Calculated properties

LaMg3 (111) (Fm-3m) on a BN (0001) (P63/mmc) substrate; r²SCAN+rVV10 with HSE06 band edges (remark: this method failed a lab check: a barrier's change between two metals on one substrate); n-type Schottky barrier height: 0.813 eV; p-type Schottky barrier height: 4.70 eV
Cu6Sn5 (100) (C2/c) on a HfO2 (100) (P42/nmc) substrate, coincidence cell 2; r²SCAN+rVV10 with HSE06 band edges (remark: this method failed a lab check: a barrier's change between two metals on one substrate); n-type Schottky barrier height: 2.26 eV; p-type Schottky barrier height: 4.05 eV
Zr5Al3C (10-10) (P63/mcm) on a SrBi2Ta2O9 (100) (Cmc21) substrate; r²SCAN+rVV10 with HSE06 band edges (remark: this method failed a lab check: a barrier's change between two metals on one substrate); n-type Schottky barrier height: 1.05 eV; p-type Schottky barrier height: 2.69 eV
Fm-3m ScSe(100) on Pnma Nd2S3(100); r²SCAN+rVV10 with HSE06 band edges (remark: this method failed a lab check: a barrier's change between two metals on one substrate; 4f levels left out); n-type Schottky barrier height: -0.708 eV; p-type Schottky barrier height: 2.14 eV
Au on CdS(10-10); r²SCAN with HSE06 band edges (remark: this method failed a lab check: a barrier's change between two contacts on one III–V crystal; this method failed a lab check: a barrier's change between two nitrides or other such compounds on Si or Ge); n-type Schottky barrier height: 0.582 eV; p-type Schottky barrier height: 1.58 eV; vs measured: Au on CdS: Schottky barrier for electrons = 0.78 eV (300 K, n-type, highest reported value)
ZrO2 (210) (polar orthorhombic hafnia type)/Co (0001) interface; r²SCAN+rVV10 with HSE06 band edges; n-type Schottky barrier height: 2.03 eV
HfSi2 deposited on GaSb (100); r²SCAN with HSE06 band edges (remark: this method failed a lab check: a barrier's change between two contacts on one III–V crystal; this method failed a lab check: a barrier's change between two nitrides or other such compounds on Si or Ge); n-type Schottky barrier height: 0.199 eV; p-type Schottky barrier height: 0.338 eV
BaMoO3 (111) (Pm-3m) on a MoSe2 (0001) (P63/mmc) substrate; r²SCAN+rVV10 with HSE06 band edges (remark: this method failed a lab check: a barrier's change between two metals on one substrate); n-type Schottky barrier height: 0.344 eV; p-type Schottky barrier height: 1.06 eV
Ga deposited on CdSe (0001); r²SCAN with HSE06 band edges (remark: this method failed a lab check: a barrier's change between two contacts on one III–V crystal; this method failed a lab check: a barrier's change between two nitrides or other such compounds on Si or Ge); n-type Schottky barrier height: -0.169 eV; p-type Schottky barrier height: 1.58 eV
Pm-3m TiRu(111) on P-3m1 AgScSe2(0001), fit 2; r²SCAN+rVV10 with HSE06 band edges (remark: this method failed a lab check: a barrier's change between two metals on one substrate); n-type Schottky barrier height: 0.259 eV; p-type Schottky barrier height: 1.09 eV
LaCd (100) (Pm-3m) on a WO3 (001) (P4/nmm) substrate; r²SCAN+rVV10 with HSE06 band edges (remark: this method failed a lab check: a barrier's change between two metals on one substrate); n-type Schottky barrier height: -0.984 eV; p-type Schottky barrier height: 2.65 eV
Pt (100) (Fm-3m) on an InAs (100) (F-43m) substrate; r²SCAN+rVV10 with HSE06 band edges (remark: this method failed a lab check: a barrier's change between two metals on one substrate); n-type Schottky barrier height: -0.0157 eV; p-type Schottky barrier height: 0.306 eV